When interstitially incorporated Sn in amorphous Hf41Si11N48 (geometry-optimized from the largest cavities, site average) is calculated with RPBE on r²SCAN geometries (remark: not checked against measurements; a learned potential made the glass), the solution energy (against bulk Sn) is 1.53 eV.
When Be(Al) in cubic ruthenium aluminide (RuAl) (Pm-3m, No. 221) is calculated with PBEsol on r²SCAN geometries (remark: not checked against measurements), the solution energy (against bulk Be and bulk Al) is 1.37 eV.
We ran HSE on the Be(Si)-Be(Si) associate in 4H-silicon carbide (P63mc, No. 186) (4H polytype, charge -1, spin 1/2, on the hexagonal site of Si and the hexagonal site of Si, about C1 symmetry, nucleus: Be with 3 C at 1.73 to 1.89 Å, part of the defect, 2.17 Å from the atom with the most spin) and found that its principal ⁹Be hyperfine value (smallest in size) is 0.07 MHz, its principal ⁹Be hyperfine value (middle in size) is 5.33 MHz and its principal ⁹Be hyperfine value (largest in size) is 5.57 MHz.
We ran RPBE on rescaled rev-vdW-DF2 geometries on Mo(100) with one Mo atom 3.0 Å below the surface replaced by Sc (remark: the same calculation in rev-vdW-DF2 missed its lab check on pure metals) and found that its substitution energy (Sc taken from solid Sc, Mo returned to solid Mo) is -0.08 eV and its segregation energy (from the like site 4.6 Å deep, negative if this site is favored) is -0.56 eV.
We ran r²SCAN on an O atom (bonded to 1 Ga and 2 Zn; 2.76 Å from the defect) at interstitial H (charge -1; as H on metal; nearest metals Ga at 1.5 Å, Ga at 2.6 Å, Zn at 2.9 Å, Zn at 3.0 Å and Ga at 3.1 Å) in amorphous Ga-Zn mixed oxide with a molar Ga-to-Zn ratio of 1:2 (remark: such values missed their lab check; a learned potential made the glass; usually not the lowest form at this charge; includes a lasting rearrangement of the glass) and found that its quadrupole coupling C_Q of ¹⁷O is 5.72 MHz and its field-gradient asymmetry η is 0.11.
When Ta(Ga) in tetragonal ordered Ga0.5Al0.5Sb (P-4m2, No. 115) (ordered alloy) is calculated with r²SCAN+rVV10 with HSE06 band edges, the zero phonon line (electron capture at charge +1) is 0.80 eV, the relaxation energy (electron capture at charge +1) is 0.07 eV and the emission width at 300 K (electron capture at charge +1) is 0.14 eV.
When the reaction HI* → H* + I* on Ir(111) precovered with 1.9 hfac per nm² (1.61 nm² cell, hfac: hexafluoroacetylacetonate) is calculated with r²SCAN+rVV10//rev-vdW-DF2 (remark: the same calculation in rev-vdW-DF2 missed its lab check on clean surfaces' barriers; any barrier to entering the layer is left out; the saddle is mainly another motion than the bond's breaking), the energy of the transition state relative to the gas-phase reactant is -0.91 eV.
We ran ωB97M-V/SMD//B3LYP-D4 with no outer waters on aqueous [Cu(NH3)4(H2O)]³⁺ (square pyramidal, singlet) and found that its intrinsic atomic orbital charge on Cu is 1.49 e, its mean intrinsic atomic orbital charge per ammonia ligand is 0.37 e, its intrinsic atomic orbital charge on the water ligand is 0.04 e and its intrinsic atomic orbital charge on the most positive H is 0.429 e.
We ran transition-state theory with Eckart tunneling on CCSD(T)//ωB97X-D3(BJ) on the gas-phase protolysis SiH3N(CH3)2 + CH3CH(CH3)OH → SiH2(N(CH3)2)(OCH(CH3)2) + H2 (remark: the same calculation in ωB97M-V missed its lab check on rates) and found that its log10 of the rate constant in cm³ molecule⁻¹ s⁻¹ (100 °C, high-pressure limit) is -31.7, its log10 of the rate constant in cm³ molecule⁻¹ s⁻¹ (200 °C, high-pressure limit) is -28.5, its log10 of the rate constant in cm³ molecule⁻¹ s⁻¹ (300 °C, high-pressure limit) is -26.4 and its log10 of the rate constant in cm³ molecule⁻¹ s⁻¹ (400 °C, high-pressure limit) is -24.8.
When Li(Bi) in Aurivillius-phase strontium bismuth tantalate (Cmc21, No. 36) is calculated with r²SCAN with HSE06 band edges (remark: a charge may not be stable), the zero phonon line (electron capture at charge +2) is 2.47 eV, the relaxation energy (electron capture at charge +2) is 1.59 eV and the classical barrier to nonradiative capture (electron capture at charge +2) is 0.12 eV.
When Ga on Si's site near the interface of SiO2 on the polar faces of Al0.25Ga0.75N (3.7 Å into the amorphous SiO2 from interface 1, the metal face, (0001), of Al0.25Ga0.75N against SiO2, at a site bonded to 4 O) is calculated with TASK (remark: one site in one model; shallow levels aren't counted), the stable charge across the gap of Al0.25Ga0.75N is -1 e.
We ran r²SCAN+rVV10 on an isolated slab with 5 metal-atom layers built from bulk Fm-3m HfO2 in the (111) orientation (HF adsorbed on both faces, 1 per 44 Å² on each) (remark: not checked against measurements; the film left that phase as it relaxed, and what it became depends on the search) and found that its mean bond length of F bound to 1 cation (at the surface) is 1.94 Å, its mean Bader charge of F bound to 1 cation (at the surface) is -0.72 e, its mean bond length of O bound to 3 cations (at the surface) is 2.15 Å, its mean Bader charge of O bound to 3 cations (at the surface) is -1.32 e, its mean bond length of O bound to 4 cations (at the surface) is 2.21 Å and its mean Bader charge of O bound to 4 cations (at the surface) is -1.34 e.
We ran r²SCAN+rVV10 on r²SCAN geometries on the recoil ejection of F from the surface of GaN(0001), with three F for every four top Ga atoms (kick along the outward normal to the F atom, which has 2 F-Ga bonds to the surface and lies 0.50 Å below the highest atom, 1.05 nm² cell at 0 K) (remark: not checked against measurements) and found that its frozen-atom removal energy (to take neutral F far away with every atom frozen) is 5.99 eV.
We ran HSE06 on r²SCAN geometries on an O atom (bonded to 1 In and 3 Zn; 3.35 Å from the defect) at an O vacancy with one H 3.6 Å away (charge -1; as H on metal; the missing O was bonded to 1 In, 2 Ga and 1 Zn; the metals nearest to the vacant site are Ga at 1.3 Å, In at 1.7 Å, Zn at 2.7 Å, Ga at 3.1 Å and Zn at 3.3 Å) in In-Ga-Zn oxide (amorphous, 2:1:3 metal atomic ratio) (remark: such values missed their lab check; a learned potential made the glass; metals trap two of the electrons, and in HSE06 such forms are almost never as stable as charge +1) and found that its quadrupole coupling C_Q of ¹⁷O is -3.31 MHz.
We ran LAK on r²SCAN geometries on an O atom (bonded to 4 In; 3.94 Å from the defect) at interstitial H (charge +1; as a hydroxyl; nearest metals In at 2.5 Å, In at 2.6 Å, In at 2.7 Å, In at 2.8 Å and Zn at 2.9 Å) in amorphous In-Zn mixed oxide with a molar In-to-Zn ratio of 5:1 (remark: such values missed their lab check; a learned potential made the glass) and found that its quadrupole coupling C_Q of ¹⁷O is 2.31 MHz.
We ran r²SCAN + one-dimensional multiphonon theory with HSE06 coupling on the N(O)-H(i) associate in β-gallium oxide (C2/m, No. 12) (O site surrounded by 3 Ga atoms averaging 1.91 Å away, m_tot(q = +3) = 1 μB, m_tot(q = +2) = 0 μB, q = +2 not in its ground-state configuration) (remark: the pair isn't bound at some charges; other routes probably dominate; depends on where the coupling is taken; such values missed their lab check badly, and real capture can be far faster) and found that its direct multiphonon capture cross-section at 300 K (electron capture at charge +3) is 7.7e-16 cm².
We ran optB88-vdW//rev-vdW-DF2 on the reaction Al(dmap)I* → AlI* + dmap* on Al/Cu-terminated θ-CuAl2(101) (dmap: 1-dimethylamino-2-propoxide) (remark: the same calculation in rev-vdW-DF2 missed its lab check) and found that its activation barrier from the adsorbed reactant is 1.49 eV.
We ran HSE06-D3(BJ)//r²SCAN+rVV10 on the reaction N-H* + SiH2(NEt2)2 → N-SiH2(NEt2)* + HNEt2 (first ligand exchange) on 2×1-reconstructed silicon (100) surface with each dimer capped by one NH2 and one H, every NH2 at the same end along the row (A_cell = 1.18 nm²) (remark: crowded by its periodic images; its k-points omit Γ, so the gap may be too wide) and found that its computed gap of the thin slab with its surface states (at the transition state) is 1.83 eV.
When initially bare CoSi2(111), ending in a Si-Co-Si trilayer, after adsorbing 3.6 I per nm² (1.10 nm² cell) is calculated with r²SCAN+rVV10, the number of broken back bonds in the cell is 0.
When EtOH adsorbed on GaAs(100)-(2×2), ending in As-S pairs (coverage 0.78 per nm², intact) is calculated with r²SCAN+rVV10, the net Bader charge on the adsorbate is -0.01 e and the vacuum level shift on adsorption is -0.36 eV.
We ran HSE06-D3(BJ)//r²SCAN+rVV10 with a ωB97M-V cluster correction on the etch step (*N)2(*NH)Si(SH) + HF(g) → (*N)2(*NH)SiF + H2S(g) (HF replacing SH) on β-Si3N4(0001) with a mixed termination of 6.0 NH2 nm⁻² and 6.0 NH nm⁻² (A_cell = 1.50 nm²) (remark: r2SCAN+rVV10 missed its lab check on barriers) and found that its activation barrier (from the adsorbed state) is 2.16 eV.
When the reconstructed C54 TiSi2(001) slab with 11.5 S per nm² adsorbed (1.57 nm² slab cell) is calculated with r²SCAN+rVV10 (remark: a rebuilt layer, which a real surface needn't reach), the mean Bader charge before the modification (surface Si bonded to 1 S of the added atoms) is -0.66 e, the mean Bader charge after the modification (surface Si bonded to 1 S of the added atoms) is 0.09 e, the mean length of the intact back bonds to Si, Ti before the modification (surface Si bonded to 1 S of the added atoms) is 2.578 Å and the mean length of the intact back bonds to Si, Ti after the modification (surface Si bonded to 1 S of the added atoms) is 2.621 Å.
When an ordered monolayer of the thiol C12H26S (R-SH → RS* + ½ H2, R = dodecyl) on bare WC(0001), ending in W (surface density 5.47 molecules per nm², 2 in each cell) is calculated with r²SCAN+rVV10 on rev-vdW-DF2 geometries (remark: not checked against measurements), the reaction energy per molecule (from the uncoated surface and the gas, negative if favourable) is -3.21 eV and the work function of the uncoated surface is 5.15 eV.
When tetragonal (P42/nmc) Hf0.5Zr0.5O2 with Sr on 3.12% of the cation sites and compensating vacancies on 1.56% of the O sites (clamped to the polar phase's (111) plane at -3% biaxial strain, in its own lowest orientation, one quasi-random Zr16Hf15SrO63 cell) is calculated with GGA-PBEsol (remark: the same calculation in r2SCAN+rVV10 missed its lab check; the tetragonal cell is distorted, and is tetragonal only on average), the energy relative to the polar Pca21 film is -18.2 meV per formula unit.